formula  symmetry  theory  result
scandium iron phosphide (ScFe4P12)  Im-3, no. 204  r2SCAN meta-GGA  field gradient Vzz (Sc) 0.00 ×10²¹ V/m²; field gradient Vzz (Fe) 5.13 ×10²¹ V/m²; field gradient's asymmetry (Fe) 0.00; field gradient Vzz (P) -5.46 ×10²¹ V/m²; field gradient's asymmetry (P) 0.69
sodium cerium scandium selenide (Na3CeSc3Se8)  R-3m, no. 166  r2SCAN+rVV10  field gradient Vzz (Sc) 0.49 ×10²¹ V/m²; field gradient's asymmetry (Sc) 0.58; quadrupole coupling size (Sc) 2.61 MHz; highest NQR line (Sc) 0.539 MHz